formula, symmetry, case, functional, remark, result
MgLaPd2Ga, I-4m2, "Ca substituting for La, 1 in 5", optB88-vdW, -, electronic DOS in a window of about ±0.4 eV centered on the Fermi energy 0.544 states/eV per atom
CrGa4, R-3m, "cobalt dopant on a chromium site, 1/5 substitution", r²SCAN, -, electronic DOS in a window of about ±0.4 eV centered on the Fermi energy 0.279 states/eV per atom
MgLaRu, P31m, "neutral lanthanum vacancy defect, 27-atom supercell", HSE06, -, electronic DOS in a window of about ±0.4 eV centered on the Fermi energy 0.405 states/eV per atom
Hf4ZnN3, P6_3/mmc, "fluorine dopant on a nitrogen site (site 2 of 2), 1/18 substitution", r²SCAN, -, electronic DOS in a window of about ±0.4 eV centered on the Fermi energy 0.324 states/eV per atom
MoRu2Ni, P4/mmm, -, AM05, -, electronic DOS in a window of about ±0.4 eV centered on the Fermi energy 0.862 states/eV per atom
W2TiMoSe8, Pmm2, "neutral selenium vacancy defect (next to 2 Ti and 1 W), 24-atom supercell", r²SCAN, "doubtful: the average over energy may be far from the value at the Fermi level itself, and can even change the other way", electronic DOS in a window of about ±0.4 eV centered on the Fermi energy 0.155 states/eV per atom
Sr9Al8SnSi18, C2/m, near configuration, HSE06, -, electronic DOS in a window of about ±0.4 eV centered on the Fermi energy 0.155 states/eV per atom
B2 CoFe, Pm-3m, "As substituting for Fe, 1 in 16", r²SCAN, -, electronic DOS in a window of about ±0.4 eV centered on the Fermi energy 0.437 states/eV per atom; electron spin polarization in an energy window around E_F -39.99 %; total magnetization of the cell 74.01 μ_B; largest single-site spin moment (m_max) 3.116 μ_B
V4AuSiC2, P-6m2, -, r²SCAN, -, electronic DOS in a window of about ±0.4 eV centered on the Fermi energy 0.674 states/eV per atom
fluorite-type PtAl2, Fm-3m, "zinc dopant on a platinum site, 1/8 substitution", HSE06, -, electronic DOS in a window of about ±0.4 eV centered on the Fermi energy 0.325 states/eV per atom
Ti2CSi, P6_3/mmc, "gallium dopant on a silicon site, doped with 25% gallium", HSE06, -, electronic DOS in a window of about ±0.4 eV centered on the Fermi energy 0.289 states/eV per atom
Ni3N, P6322, "Al substituting for Ni, 1 in 18", r²SCAN, -, electronic DOS in a window of about ±0.4 eV centered on the Fermi energy 0.548 states/eV per atom
ordered Ta2.5Nb0.5Rh, P-4m2, -, r2SCAN+D3(BJ), -, electronic DOS in a window of about ±0.4 eV centered on the Fermi energy 0.626 states/eV per atom
W2RuPt, I4/mmm, -, OFR2, -, electronic DOS in a window of about ±0.4 eV centered on the Fermi energy 0.502 states/eV per atom
HfTiVSe6, -, "neutral Se vacancy (next to 2 Ti and 1 V) in a sheet, 27-atom cell", PBEsol, -, electronic DOS in a window of about ±0.4 eV centered on the Fermi energy 0.506 states/eV per atom; electron spin polarization in an energy window around E_F 44.51 %; total magnetization of the cell 4.725 μ_B; largest single-site spin moment (m_max) 1.239 μ_B
ZrNbAlC, P6_3mc, "tantalum dopant on a niobium site, 1/8 substitution", LDA (VWN), -, electronic DOS in a window of about ±0.4 eV centered on the Fermi energy 0.361 states/eV per atom
Ru6Al5P, C2/m, -, MS-PBEl, -, electronic DOS in a window of about ±0.4 eV centered on the Fermi energy 0.562 states/eV per atom
IrSn2, Fm-3m, "beryllium dopant on a tin site, doped with 12.5% beryllium", PBEsol, -, electronic DOS in a window of about ±0.4 eV centered on the Fermi energy 0.492 states/eV per atom
MgCu2SnSe4, P-42m, "iodine dopant on a selenium site, doped with 12.5% iodine", optPBE-vdW, -, electronic DOS in a window of about ±0.4 eV centered on the Fermi energy 0.197 states/eV per atom
V2MoCr, Fm-3m, "niobium dopant on a molybdenum site, 1/8 substitution", HSE06, -, electronic DOS in a window of about ±0.4 eV centered on the Fermi energy 0.795 states/eV per atom
ScHf2Si2, P4/mbm, "tin dopant on a silicon site, 1/12 substitution", rVV10, -, electronic DOS in a window of about ±0.4 eV centered on the Fermi energy 0.802 states/eV per atom
Co3Ni4Al7, Pm, "neutral interstitial carbon atom, 28-atom supercell", PBEsol, -, electronic DOS in a window of about ±0.4 eV centered on the Fermi energy 0.489 states/eV per atom
HfTi2Cu4Si4, Imm2, -, r²SCAN, -, "electronic DOS in a window of about ±0.4 eV centered on the Fermi energy 0.485 states/eV per atom; energy of mixing ΔE_mix (reference states: Hf3Cu4Si4 and Ti3Cu4Si4, both in space group Immm) 8.779 meV per atom"
VZn2Ga, P4/mmm, -, r2SCAN+SOC, -, electronic DOS in a window of about ±0.4 eV centered on the Fermi energy 0.325 states/eV per atom